DD-r²SCAN gives Pt on Ga's site in zinc-blende GaAs (F-43m) (net spin 0 μB at charge -1 and 1 μB at charge -2) (remark: the spin is unsure; a lower electronic state was found; the carrier changes its orbital on the way; such barriers missed their lab check, and real ones can be far lower) a classical capture barrier from the configuration-coordinate curves (electron capture at charge -1) of 0.00 eV and a Marcus capture barrier (electron capture at charge -1) of 0.00 eV.